Li6Mn5O8 in C2
functional: r2SCAN meta-GGA
formation energy per atom: -1.93 eV per atom

SrLaNiO4 in Cmmm
functional: r2SCAN meta-GGA
average volume per atom: 12.9 Å3/atom